Zn4O3Se in I-42m was studied in full matrix elements in PBEsol, on HSE06's bands, where its electron mobility μe (full matrix elements) equals 630 cm²/Vs.
Au2O(SeO3)2 in Pba2 was studied in HSE06+D3, where its computed minimum direct band gap equals 3.09 eV, its crystallographic density Dx equals 6.98 g/cm³ and its decomposition energy ΔEd (compound minus competing phases) equals 37 meV per atom.